Simulation summary

Crystal; Case; Method; Remark; Result
(001)-oriented silicon with a chemisorbed hydrogen adlayer (2×1 reconstruction); reaction GeH3(g) + H* → GeH4(g) (abstraction by a radical) at a surface Si atom, simulation cell of area 2.36 nm²; transition-state theory on HSE06-D3(BJ)//r2SCAN+rVV10 with a ωB97M-V cluster correction; "r2SCAN+rVV10 missed its lab check on barriers; a barrierless path may exist"; "log10 of the barrier-crossing rate in s⁻¹ per vacant site from the gas phase at 400 °C and 1 Torr 3.9; log10 of the barrier-crossing rate in s⁻¹ per vacant site from the gas phase at 600 °C and 1 Torr 3.9; log10 of the barrier-crossing rate in s⁻¹ per vacant site from the gas phase at 800 °C and 1 Torr 3.9; log10 of the barrier-crossing rate in s⁻¹ per vacant site from the gas phase at 1000 °C and 1 Torr 4.0; decadic logarithm of the unimolecular rate constant (s⁻¹) for reaction of the adsorbed complex at 400 °C 11.3; decadic logarithm of the unimolecular rate constant (s⁻¹) for reaction of the adsorbed complex at 600 °C 11.7"
alpha-cristobalite SiO2 (101) surface, single silanol coverage 4.9 /nm²; "reaction O-HfI3* + H2S → O-HfI2(SH)* + HI (co-reactant's ligand exchange; following O-H* + HfI4 → O-HfI3* + HI; the grafted Hf is bonded to one O and one OH of the surface), surface supercell of 1.63 nm²"; transition-state theory on RPBE//r2SCAN+rVV10; "r2SCAN+rVV10 missed its lab check on barriers; the products lie above the transition state"; "log10 r (r in s⁻¹ per free site), from the gas phase at 1 Torr and 100 °C -9.7; log10 r (r in s⁻¹ per free site), from the gas phase at 1 Torr and 200 °C -7.4; log10 r (r in s⁻¹ per free site), from the gas phase at 1 Torr and 300 °C -5.9; log10 r (r in s⁻¹ per free site), from the gas phase at 1 Torr and 400 °C -4.8; log k (base 10, s⁻¹) referenced to the adsorbed state, T = 100 °C -1.4; log k (base 10, s⁻¹) referenced to the adsorbed state, T = 200 °C 1.3"